Computed values

[GGA-PBEsol] V8Ni (I4/mmm): lowest optical phonon at the zone centre (negative if imaginary) = 168.4 cm⁻¹
[PET-OMat-S (machine-learned potential)] Zr2WTi2C5 (R3m): lowest optical phonon at the zone centre (negative if imaginary) = 77.45 cm⁻¹
[GGA-PBEsol] barium yttrium niobate (Fm-3m): lowest optical phonon at the zone centre (negative if imaginary) = -103.2 cm⁻¹, mean electronic relative permittivity = 4.877, long-wavelength refractive index (mean over directions) = 2.208, birefringence (extraordinary less ordinary index) = 0.000
[MACE-MPA-0 (machine-learned potential)] SrCaSiO4 (Cmcm): lowest optical phonon at the zone centre (negative if imaginary) = 136.4 cm⁻¹
[MACE-MPA-0 (machine-learned potential)] Y3Co7Au2 (R-3m): lowest optical phonon at the zone centre (negative if imaginary) = 33.93 cm⁻¹
[MACE-MPA-0 (machine-learned potential)] Sn4PbSi3 (Amm2): lowest optical phonon at the zone centre (negative if imaginary) = 18.01 cm⁻¹
[PET-MAD-S 1.6 (machine-learned potential)] Na3SbTe4 (Cmmm) (remark: doubtful: it relaxed to a cell whose proportions differ from the given one's by over 8%): lowest optical phonon at the zone centre (negative if imaginary) = 31.99 cm⁻¹
[GGA-PBEsol] HfZr4In (P4/mmm): lowest optical phonon at the zone centre (negative if imaginary) = 48.13 cm⁻¹
[PET-MAD-S 1.6 (machine-learned potential)] FrK2Cu3Sb2 (R-3m): lowest optical phonon at the zone centre (negative if imaginary) = -42.79 cm⁻¹
[MACE-MPA-0 (machine-learned potential)] SnGeS4 (P-42c): lowest optical phonon at the zone centre (negative if imaginary) = 62.49 cm⁻¹
[MACE-MPA-0 (machine-learned potential)] HfZrIr2Co2Cd2 (P-4m2): lowest optical phonon at the zone centre (negative if imaginary) = 77.56 cm⁻¹
[GGA-PBEsol] TiCu2Zn (P4/mmm): lowest optical phonon at the zone centre (negative if imaginary) = 140.6 cm⁻¹